NaCaAsO4 (space group Pnma) by r²SCAN → total magnetic moment per atom 0.00 μ_B/atom